{"formula": "InGaZnO₄ in the amorphous phase", "case": "In atom (neighbours O at 2.08, 2.10, 2.13, 2.14 and 2.25 Å; nearest metal In at 3.24 Å; 2.37 Å from the defect) at an O vacancy (charge +1; the missing O was bonded to 1 In, 2 Ga and 1 Zn; nearest metals Ga at 2.0 Å, In at 2.4 Å, Ga at 2.5 Å, Ga at 2.8 Å and Zn at 2.9 Å)", "xc": "LAK on r²SCAN geometries", "remark": "not checked against measurements; a learned potential made the glass; it may ionize in a larger cell; the isotropic part lacks core polarization; this form is never the stable one in HSE06", "¹¹⁵In isotropic hyperfine coupling constant [MHz]": 53.0, "smallest-magnitude eigenvalue of the In-115 hyperfine matrix [MHz]": 43.0, "¹¹⁵In hyperfine coupling tensor principal component (intermediate in magnitude) [MHz]": 45.0, "¹¹⁵In A-tensor principal value (largest by absolute value) [MHz]": 70.0}